Computed values

With r²SCAN molecular dynamics, we obtain for the recoil ejection of O from the surface of bare α-quartz SiO2(0001), closed by siloxane bridges (kick 50° from the outward normal at a random open azimuth to the O atom, which has 2 O-Si bonds to the surface and is outermost, 1.44 nm² cell at 0 K, one trajectory after a recoil of 12.07 eV) a displacement of O along the outward surface normal after 6.94 fs of 0.51 angstrom, a displacement of O along the outward surface normal after 17.83 fs of 1.05 angstrom, a displacement of O along the outward surface normal after 35.72 fs of 1.56 angstrom, a displacement of O along the outward surface normal after 53.55 fs of 2.04 angstrom and a displacement of O along the outward surface normal after 71.55 fs of 2.50 angstrom.